First-principles data

Formula & Space group & System & Functional & Result \\
\hline
chalcopyrite GaAlAs2 & I-42d & As self-interstitial & r²SCAN with HSE06 band edges & unpaired electrons (charge +1) 0.00; unpaired electrons (charge 0) 1; unpaired electrons (charge -1) 0.00 \\
scheelite-type LuVO4 & I41/a & Lu on V's site & r²SCAN with HSE06 band edges & unpaired electrons (charge +4) 2; unpaired electrons (charge +3) 1; unpaired electrons (charge 0) 2; unpaired electrons (charge -1) 1; unpaired electrons (charge -2) 0.00 \\